DFT results

In4PAs3 (space group Pm, No. 6) / HSE06 hybrid DFT / calculated electronic band gap 0.65 eV
Ta2AsP (space group Pmc21) / HSE06 hybrid DFT / calculated electronic band gap 0.00 eV
Au2Cu2SnIn intermetallic (space group I4mm, No. 107) / DFT (PBEsol) / calculated electronic band gap 0.00 eV
strontium calcium sulfide (SrCaS2) (space group P4/mmm, No. 123), +3% biaxial strain parallel to (001) / r2SCANh / calculated electronic band gap 3.51 eV
calcium titanate-type magnesium aluminate, [001] axis strained uniaxially by +1% / DFT (PBEsol) / calculated electronic band gap 4.99 eV
InGaBAlAs4 (space group Pm, No. 6) / HSE06 hybrid DFT / calculated electronic band gap 0.47 eV
WSe3 (space group Pm-3m) / HSE12 / calculated electronic band gap 0.00 eV
Zr2IClBr4 (space group Pm, No. 6) / HSE06+D3(BJ) / calculated electronic band gap 0.81 eV